DFT results

## TiIr2 in Cmmm, (010) surface, 11.8 Å film
PET-OMAD-S (machine-learned potential) results
surface energy: 2.9 J/m2

## Ca2CuFeO3S(100) surface in No. 129, 9.4 Å film
PBEsol results
surface energy: 0.8 J/m2

## CoPt2Ni3(10-10) surface in No. 164, 9.1 Å film
SevenNet-0 (machine-learned potential) results
surface energy: 1.7 J/m2

## KN3 in R-3m, (11-20) surface, 10.3 Å film
LAK results
remark: doubtful: it includes the strain energy of another functional's geometry
surface energy: 0.2 J/m2